ωB97X-D3(BJ) predicts that the transition state for the gas-phase ligand-exchange reaction SiH2(CH3)2 + BH3 → SiH3CH3 + BH2CH3 (singlet path) has an imaginary-mode wavenumber (magnitude) of 229 1/cm, a r(Si–B) for the extra bond linking the two reactants of 2.32 Å, a bond order (Mayer) of the additional Si···B bonding interaction between the reactants of 0.29 and a sum of Hirshfeld charges on the atoms of the first reactant of 0.21 e.
ωB97X-D3(BJ) predicts that the transition structure for MoH(C6H6)(OH)(CO)2 formation from Mo(C6H6)(CO)2 and H2O by gas-phase oxidative addition (singlet path) has an imaginary-mode wavenumber (magnitude) of 1180 1/cm, a r(C–H) for the extra bond linking the two reactants of 1.65 Å, a bond order (Mayer) of the additional C···H bonding interaction between the reactants of 0.23 and a sum of Hirshfeld charges on the atoms of the first reactant of 0.19 e.
ωB97X-D3(BJ) gives the transition state of the gas-phase reaction Mo(N(CH3)2)4 + cyclo[OSiH2OSiH2] → Mo(OSiH2OSiH2N(CH3)2)(N(CH3)2)3 (singlet path, step 2 of 2; second reactant: a molecular model of a siloxane ring of two Si; surface modeled: silica) an imaginary-mode wavenumber (magnitude) of 76 1/cm and a sum of Hirshfeld charges on the atoms of the first reactant of 0.31 e.
ωB97X-D3(BJ) predicts that the saddle point on the gas-phase silylation path Sc(N(CH3)2)3 + Si2H6 → Sc(N(CH3)2)2(SiH3) + SiH3N(CH3)2 (singlet path, step 1 of 2) has an imaginary-mode wavenumber (magnitude) of 80 1/cm, a r(Sc–H) for the extra bond linking the two reactants of 2.14 Å, a bond order (Mayer) of the additional Sc···H bonding interaction between the reactants of 0.22 and a sum of Hirshfeld charges on the atoms of the first reactant of 0.03 e.
ωB97X-D3(BJ) predicts that the transition state of the gas-phase ligand exchange Sc(Me-amd)Cp2 + Si2H6 → ScHCp2 + CH3NC(CH3)N(CH3)SiH2SiH3 (singlet path, step 2 of 2; Me-amd: N,N'-dimethylacetamidinate) has an imaginary-mode wavenumber (magnitude) of 81 1/cm, a r(Sc–Si) for the extra bond linking the two reactants of 3.24 Å, a bond order (Mayer) of the additional Sc···Si bonding interaction between the reactants of 0.19 and a sum of Hirshfeld charges on the atoms of the first reactant of 0.22 e.
ωB97X-D3(BJ) predicts that the VOCl3 + CH3OH → VO(CH3O)Cl2 + HCl TS (protolysis, gas phase) (singlet path) has an imaginary-mode wavenumber (magnitude) of 747 1/cm and a sum of Hirshfeld charges on the atoms of the first reactant of -0.09 e.
ωB97X-D3(BJ) predicts that the transition state for the gas-phase ligand-exchange reaction TaBr5 + BCl3 → TaBr4Cl + BBrCl2 (singlet path, step 1 of 2) has an imaginary-mode wavenumber (magnitude) of 106 1/cm and a sum of Hirshfeld charges on the atoms of the first reactant of -0.01 e.
ωB97X-D3(BJ) gives the transition state of the gas-phase abstraction TaH3Cp2 + CH3 → TaH2Cp2 + CH4 (doublet path) an imaginary-mode wavenumber (magnitude) of 244 1/cm, a sum of Hirshfeld charges on the atoms of the first reactant of 0.03 e and a net spin population on the first reactant fragment of 0.19.
ωB97X-D3(BJ) gives the TS of the gas-phase protonolysis WOCl4 + HN(CH3)2 → WO(N(CH3)2)Cl3 + HCl (singlet path) an imaginary-mode wavenumber (magnitude) of 654 1/cm and a sum of Hirshfeld charges on the atoms of the first reactant of -0.12 e.
ωB97X-D3(BJ) gives the transition state for the gas-phase ligand-exchange reaction GeH(CH3)3 + Al(CH3)3 → Ge(CH3)4 + AlH(CH3)2 (singlet path) an imaginary-mode wavenumber (magnitude) of 258 1/cm, a r(Ge–Al) for the extra bond linking the two reactants of 2.75 Å, a bond order (Mayer) of the additional Ge···Al bonding interaction between the reactants of 0.25 and a sum of Hirshfeld charges on the atoms of the first reactant of 0.12 e.
ωB97X-D3(BJ) predicts that the transition state for the gas-phase ligand-exchange reaction ZrHF3 + SiH4 → ZrH2F2 + SiH3F (singlet path) has an imaginary-mode wavenumber (magnitude) of 236 1/cm, a r(Zr–Si) for the extra bond linking the two reactants of 2.77 Å, a bond order (Mayer) of the additional Zr···Si bonding interaction between the reactants of 0.32, a r(Zr–H) for the extra bond linking the two reactants of 2.36 Å, a bond order (Mayer) of the additional Zr···H bonding interaction between the reactants of 0.15 and a sum of Hirshfeld charges on the atoms of the first reactant of -0.07 e.
ωB97X-D3(BJ) gives the transition state of the gas-phase abstraction TiCpCl3 + SiCl3 → TiCpCl2 + SiCl4 (doublet path) an imaginary-mode wavenumber (magnitude) of 34 1/cm, a r(Ti–Si) for the extra bond linking the two reactants of 3.28 Å, a bond order (Mayer) of the additional Ti···Si bonding interaction between the reactants of 0.20, a sum of Hirshfeld charges on the atoms of the first reactant of 0.02 e and a net spin population on the first reactant fragment of 0.27.
ωB97X-D3(BJ) predicts that the transition state of the gas-phase protolysis WO2Cl2 + (CH3)2NNH2 → WO2(CH3N(CH3)NH)Cl + HCl (singlet path) has an imaginary-mode wavenumber (magnitude) of 634 1/cm and a sum of Hirshfeld charges on the atoms of the first reactant of -0.29 e.
ωB97X-D3(BJ) predicts that the transition state of the gas-phase protolysis Nb((CH3)3CN)(N(CH3)2)3 + CH3OH → Nb((CH3)3CN)(N(CH3)2)2(CH3O) + HN(CH3)2 (singlet path) has an imaginary-mode wavenumber (magnitude) of 615 1/cm and a sum of Hirshfeld charges on the atoms of the first reactant of 0.08 e.
ωB97X-D3(BJ) gives the SiHF2N(CH3)2 + HF → SiF3N(CH3)2 + H2 TS (protolysis, gas phase) (singlet path) an imaginary-mode wavenumber (magnitude) of 969 1/cm, a r(Si–H) for the extra bond linking the two reactants of 1.78 Å, a bond order (Mayer) of the additional Si···H bonding interaction between the reactants of 0.20 and a sum of Hirshfeld charges on the atoms of the first reactant of 0.04 e.
ωB97X-D3(BJ) gives the transition state of the gas-phase abstraction MoH2(EtCp)2 + CH3 → MoH2(cyclo[C(CHCH3)CHCHCHCH])(EtCp) + CH4 (doublet path) an imaginary-mode wavenumber (magnitude) of 1754 1/cm, a sum of Hirshfeld charges on the atoms of the first reactant of 0.02 e and a net spin population on the first reactant fragment of 0.47.
ωB97X-D3(BJ) gives the transition state of the gas-phase protolysis SiF4 + (CH3)3CNH2 → SiF3NHC(CH3)3 + HF (singlet path) an imaginary-mode wavenumber (magnitude) of 675 1/cm and a sum of Hirshfeld charges on the atoms of the first reactant of -0.27 e.
ωB97X-D3(BJ) predicts that the transition state of the gas-phase protolysis Si(OCH3)4 + CH3SH → Si(OCH3)3(SCH3) + CH3OH (singlet path) has an imaginary-mode wavenumber (magnitude) of 327 1/cm and a sum of Hirshfeld charges on the atoms of the first reactant of 0.06 e.
ωB97X-D3(BJ) predicts that the transition state of the gas-phase insertion MoHCp(CO)3 + SiCl2 → Mo(SiHCl2)Cp(CO)3 (singlet path) has an imaginary-mode wavenumber (magnitude) of 275 1/cm and a sum of Hirshfeld charges on the atoms of the first reactant of 0.35 e.
ωB97X-D3(BJ) gives the transition state of the gas-phase oxidative addition Rh(C2H4)2(acac) + SiH2Cl2 → Rh(SiH2Cl)(C2H4)2(acac)Cl (singlet path; acac: acetylacetonate) an imaginary-mode wavenumber (magnitude) of 92 1/cm and a sum of Hirshfeld charges on the atoms of the first reactant of 0.23 e.
ωB97X-D3(BJ) predicts that the transition state of the gas-phase oxidative addition Ir(C2H4)(acac) + CH3OH → IrH(C2H4)(CH3O)(acac) (singlet path; acac: acetylacetonate) has an imaginary-mode wavenumber (magnitude) of 1125 1/cm and a sum of Hirshfeld charges on the atoms of the first reactant of 0.09 e.
ωB97X-D3(BJ) predicts that the transition state of the gas-phase ligand exchange Mo((CH3)3CN)2(N(CH3)2)2 + SiH(CH3)3 → MoH((CH3)3CN)2(N(CH3)2) + Si(CH3)3(N(CH3)2) (singlet path) has an imaginary-mode wavenumber (magnitude) of 92 1/cm, a r(Mo–Si) for the extra bond linking the two reactants of 3.01 Å, a bond order (Mayer) of the additional Mo···Si bonding interaction between the reactants of 0.15 and a sum of Hirshfeld charges on the atoms of the first reactant of 0.10 e.
ωB97X-D3(BJ) predicts that the transition state of the gas-phase oxidative addition Rh(C2H4)2(acac) + CH3CH2I → Rh(C2H4)2(C2H5)(acac)I (singlet path; acac: acetylacetonate) has an imaginary-mode wavenumber (magnitude) of 382 1/cm and a sum of Hirshfeld charges on the atoms of the first reactant of 0.00 e.
ωB97X-D3(BJ) gives the transition state of the gas-phase abstraction B(CH3)3 + O → B(CH2)(CH3)2 + OH (triplet path) an imaginary-mode wavenumber (magnitude) of 1315 1/cm, a sum of Hirshfeld charges on the atoms of the first reactant of 0.11 e and a net spin population on the first reactant fragment of 0.49.